First-principles data

- α-quartz silicon dioxide, oxygen self-interstitial neighboring an oxygen self-interstitial (O_{i}–O_{i}), in its lowest form at each charge: HSE06 (remark: the supercell may bias an open shell's anisotropy; depends on the cell's size; not checked against measurements) lowest principal value of the elastic dipole (positive if it expands the crystal) (charge 0) 2.0 eV, middle principal value of the elastic dipole (positive if it expands the crystal) (charge 0) 8.5 eV, highest principal value of the elastic dipole (positive if it expands the crystal) (charge 0) 14.3 eV
- amorphous InGaZnO4, O atom (bonded to 2 In and 2 Zn; 2.81 Å from the defect) at an O vacancy holding two H (charge +2; as one H on metal and a hydroxyl; the missing O was bonded to 2 In, 1 Ga and 1 Zn; nearest metals Ga at 2.0 Å, In at 2.2 Å, Zn at 2.5 Å, In at 2.5 Å and Zn at 3.2 Å): LAK on r²SCAN geometries (remark: such values missed their lab check; a learned potential made the glass; the sign means little, as η is near 1) quadrupole coupling C_Q of ¹⁷O -2.11 MHz
- RuCp2 adsorbed on bare rutile SnO2(110), coverage 0.78 per nm², intact: r²SCAN+rVV10 (remark: not checked against measurements; depends on the slab's thickness) adsorption energy (negative if bound) -1.30 eV
- HfO2, polar orthorhombic phase (Pca21), (101) film at -2% biaxial strain, uniform polarization reversal with the polar and spacer layers swapping roles: HSE06 on r²SCAN+rVV10 geometries calculated band gap (at the transition state) 6.4 eV
- gaseous Cu(PMe3)⁻, singlet, in loosely held pieces, anion of: (trimethylphosphine)copper: ωB97X-D3(BJ) Cu-P distance 4.771 Å
- Rh (rhodium metal) in Fm-3m, Rh-site Pt at the (111) ISF: r²SCAN Bader charge of Pt (on the site nearest the fault plane) -0.33 e, distance from Pt to its nearest atom (on the site nearest the fault plane) 2.705 Å, Bader charge of Pt (far from the fault) -0.32 e, distance from Pt to its nearest atom (far from the fault) 2.706 Å, relaxation volume (far from the fault) 1.6 Å³
- gas-phase dissociative electron attachment e⁻ + GeF(dmamp) → Ge(dmamp) + F⁻, dmamp: 1-dimethylamino-2-methyl-2-propoxo: r²SCAN-D4//ωB97X-D3(BJ) (remark: not checked against measurements) thermochemical threshold energy at 0 K 2.41 eV
- an isolated pair of neutral H and Ir atoms, lowest electronic state found, relative to the separate atoms: scalar-relativistic MP2 (remark: not checked against measurements) interaction energy (0.3 Å apart) 512.0 eV, interaction energy (0.35 Å apart) 352.1 eV, interaction energy (0.4 Å apart) 249.2 eV
- the reaction CuO(acac)* → Cu(acac)* + O* on Cu(111), acac: acetylacetonate: harmonic transition-state theory on RPBE//rev-vdW-DF2 (remark: the saddle has no imaginary mode on a rigid slab) log10 of the forward rate constant in s⁻¹ (200 °C) 11.8, log10 of the forward rate constant in s⁻¹ (300 °C) 12.1, log10 of the forward rate constant in s⁻¹ (400 °C) 12.2, log10 of the backward rate constant in s⁻¹ (300 °C, per site at unit coverages) 9.2
- (0001) surface of ruthenium carrying 4.0 Cl per nm² on the terrace, etch step *RuCl2 + *Cl → RuCl3(g) (the Ru is an adatom, and takes Cl from the terrace), 1.01 nm² cell: rev-vdW-DF2//r²SCAN+rVV10 (remark: not checked against measurements; a structure isn't fully relaxed; other bonds change too; the open-shell product is less sure) desorption energy of the gaseous product (from its lowest adsorbed form found) 4.87 eV
- a free-standing (11-20) film of 6 cation layers cut from α (corundum, R-3c) Al2O3, indexed on a 4.8 × 4.8 × 13.0 Å cell, with 4 HF taken up on each face per 36 Å² cell: r²SCAN+rVV10 (remark: not checked against measurements) mean cation Bader charge in cation layer 1 (counted from the surface, mean of both faces) 2.53 e, mean cation Bader charge in cation layer 2 (counted from the surface, mean of both faces) 2.52 e, mean cation Bader charge in cation layer 3 (counted from the surface, mean of both faces) 2.52 e
- V_O with added F near the a-HfO2/a-InGa3Zn2O8 interface, 1.4 Å into the amorphous InGa3Zn2O8 from interface 1: HSE06 (remark: one site in one model; includes a wider rearrangement of the stack; a lower structure may be missing; not checked against measurements) binding energy (positive if bound) relative to a free F atom (Fermi level at the VBM of amorphous InGa3Zn2O8) 1.15 eV, binding energy (positive if bound) relative to a free F atom (Fermi level at mid-gap of amorphous InGa3Zn2O8) 2.58 eV, binding energy (positive if bound) relative to a free F atom (Fermi level at the CBM of amorphous InGa3Zn2O8) 4.01 eV
- Si(100)-(2×1) with two H atoms per dimer, one at each end, C atom (in CH3In; bonded to 3 H and In) of reacted InMe3 (split into CH3In (on Si) and 2 × CH3 (on Si)), coverage 0.85 per nm²: r²SCAN ΔSCF on r²SCAN+rVV10 geometries (remark: not checked against measurements; other products may be lower) core-level C 1s binding-energy shift (relative to C bonded to 3 H and In in gaseous InMe3) -1.03 eV, initial-state part of the C 1s shift (relative to C bonded to 3 H and In in gaseous InMe3) 0.80 eV, final-state (screening) part of the C 1s shift (relative to C bonded to 3 H and In in gaseous InMe3) -1.83 eV
- fluorine-terminated bixbyite-type In2O3(111) with a F surface density of 3.4 nm⁻², top In atom (originally bonded to 3 O and 3 F) carrying 1 HCOO (the surface has 1 F fewer), 1.78 nm² cell: r²SCAN+rVV10 (remark: a state may be metastable) Bader charge of the In atom 2.00 e, total Bader charge of the ligands -0.69 e, outward displacement of the In atom -0.04 Å, length of the In atom's shortest bond to the surface 2.09 Å, number of the In atom's remaining bonds to the surface 5
- argutite (germania), substitutional nitrogen on the oxygen site (NO), charge -1, no free-carrier scattering, 1e20 defects/cm³, 300 K, relaxation-time approximation: HSE06 (partly with r²SCAN force constants) + T-matrix and Boltzmann transport (remark: the same calculation in r2SCAN missed its lab check on dopants that give free carriers; the defect's scattering is probably a little low) phonon frequency (below which 50% of the heat is carried) 3.9 THz, phonon mean free path (below which 50% of the heat is carried) 72 nm
- gas-phase dissociative electron attachment e⁻ + HfCl3(OiPr) → HfCl2(OiPr) + Cl⁻: r²SCAN-D4//ωB97X-D3(BJ) (remark: not checked against measurements) thermochemical threshold energy at 0 K 1.73 eV